With AM05, we obtain for B2 SrS a hole mass (harmonic mean over directions) of 0.414 m_e.

With vdW-DF-C09, we obtain for CrFCl2 [No. 71] ((001)-plane biaxial strain: -1%) a hole mass (harmonic mean over directions) of 2.720 m_e, a largest spin moment on one atom of 2.842 μB, an energy relative to the unstrained cell of 2.065 meV/atom and a mean in-plane stress, positive in tension of -1.941 GPa.

Calculations on Cs2ThI6 [No. 225] with LDA+U (remark: doubtful) yield a hole mass (harmonic mean over directions) of 0.930 m_e.

Calculations on AuGaSe2 [No. 72] with SCAN (remark: doubtful) yield a hole mass (harmonic mean over directions) of 0.749 m_e.

With DFT-r2SCAN, we obtain for Sr2SnI6 [No. 166] a hole mass (harmonic mean over directions) of 1.935 m_e.

With WC, we obtain for K2NiF4-type Ca2GeO4 [I4/mmm] (-0.75% biaxial strain in the (100) plane) a hole mass (harmonic mean over directions) of 1.228 m_e.

With DFT-r2SCAN, we obtain for K3AsS4 [No. 217] a hole mass (harmonic mean over directions) of 1.518 m_e.

With optB88-vdW, we obtain for ruthenocene (C10H10Ru) (+3% shear deformation between [100] and [001]) a hole mass (harmonic mean over directions) of 5.369 m_e.

Calculations on NbOBrI2 [C2/m] (+1% biaxial strain in the (010) plane, other dimensions held) with rev-vdW-DF2 yield a hole mass (harmonic mean over directions) of 1.179 m_e, an energy relative to the unstrained cell of 0.454 meV/atom and a mean in-plane stress, positive in tension of 0.324 GPa.

With r²SCAN+rVV10, we obtain for C9H4BrN3S2 [No. 14] a hole mass (harmonic mean over directions) of 4.127 m_e.

With AM05, we obtain for Li2InGaSe2Te2 [P1] (remark: doubtful) a hole mass (harmonic mean over directions) of 0.743 m_e.

With DFT-PBEsol, we obtain for KRb5Cu2Br4 [C2/m] (on the lattice of KRb5Au2Br4) (remark: doubtful) a hole mass (harmonic mean over directions) of 1.830 m_e.

Calculations on Al4ZrHfO10 [No. 38] with DFT (LDA) yield a hole mass (harmonic mean over directions) of 1.070 m_e.

With DFT-r2SCAN, we obtain for LaScAg2Cd2Sb4 [P3m1] (remark: doubtful: the gap is so narrow that the bands may be inverted) a hole mass (harmonic mean over directions) of 0.133 m_e.

Calculations on CH7Ga3O [P-1] (-3.6% biaxial strain in the (010) plane, other dimensions held) with rVV10 (remark: doubtful) yield a hole mass (harmonic mean over directions) of 0.906 m_e.

With DFT-PBEsol, we obtain for SiO2 [No. 14] (remark: doubtful) a hole mass (harmonic mean over directions) of 3.324 m_e.

Calculations on LaTlS2 [No. 166] with DFT-PBEsol yield a hole mass (harmonic mean over directions) of 0.393 m_e, a shear modulus (Hill average) of 23.01 GPa, a Young's modulus (Hill average) of 59.14 GPa, an elastic constant C11 of 82.08 GPa and an elastic constant C12 of 28.46 GPa.

As measured, unstrained Si (phase not stated) has a hole mass of 0.16 m_e (smallest effective mass). With GFN1-xTB (tight binding), we obtain for open-framework Si (Si24) [Cmcm] (-0.8% uniaxial strain along [001]) a hole mass (harmonic mean over directions) of 0.453 m_e, an energy relative to the unstrained cell of 0.450 meV/atom and a uniaxial stress, positive in tension of -0.762 GPa.

With DFT-r2SCAN, we obtain for rhombohedral Al4C3 [R-3m] a hole mass (harmonic mean over directions) of 0.751 m_e.

Calculations on SrZrF6 [No. 225] (keeping the SrTiF6 lattice) with DFT-r2SCAN (remark: doubtful) yield a hole mass (harmonic mean over directions) of 5.353 m_e.

With DFT (LDA), we obtain for InAl3P3Sb [No. 25] (under uniaxial strain of -1% in the [001] direction) a hole mass (harmonic mean over directions) of 0.244 m_e.

With DFT-HSE06, we obtain for RbCl2 [I4/mmm] (+1.5% biaxial strain in the (110) plane) (remark: doubtful) a hole mass (harmonic mean over directions) of 1.875 m_e.

Calculations on Rb2MgF2I2 [No. 139] with DFT-r2SCAN yield a hole mass (harmonic mean over directions) of 1.002 m_e, a shear modulus (Hill average) of 9.30 GPa, a Young's modulus (Hill average) of 24.12 GPa, an elastic constant C11 of 36.06 GPa and an elastic constant C12 of 34.06 GPa.

With BEEF-vdW, we obtain for ZrHfSnS6 [No. 156] a hole mass (harmonic mean over directions) of 0.429 m_e, a shear modulus (Hill average) of 16.97 GPa, a Young's modulus (Hill average) of 42.08 GPa, an elastic constant C11 of 120.0 GPa and an elastic constant C12 of 24.70 GPa.

With DFT-r2SCAN, we obtain for Ca2Sc2O5 [No. 12] (remark: doubtful) a hole mass (harmonic mean over directions) of 1.442 m_e.

Calculations on In2GaAlO6 [No. 8] (under biaxial strain of +1% in the (010) plane, other dimensions fixed) with DFT-PBEsol (remark: doubtful) yield a hole mass (harmonic mean over directions) of 3.449 m_e.

With DFT-r2SCAN, we obtain for scheelite-type LuVO4 ((001)-plane biaxial strain: -0.8%) a hole mass (harmonic mean over directions) of 2.062 m_e, an energy relative to the unstrained cell of 1.781 meV/atom and a mean in-plane stress, positive in tension of -2.638 GPa.

Calculations on Na2TlBr3 [No. 71] with mBEEF yield a hole mass (harmonic mean over directions) of 0.759 m_e.

Calculations on Sn3GeSi2 [No. 20] with DFT-r2SCAN yield a hole mass (harmonic mean over directions) of 0.070 m_e and an energy relative to the I-4m2 order of -0.551 meV/atom.

With DFT (LDA), we obtain for α-PbO (under uniaxial strain of -1% in the [100] direction) (remark: doubtful) a hole mass (harmonic mean over directions) of 2.043 m_e.

With DFT-PBEsol, we obtain for LuSeO3F [No. 2] (under biaxial strain of -1.5% in the (001) plane, other dimensions fixed) a hole mass (harmonic mean over directions) of 1.890 m_e.

Calculations on Cd4STe3 [P-43m] (on the lattice of Hg4STe3) with DFT-PBEsol yield a hole mass (harmonic mean over directions) of 0.131 m_e.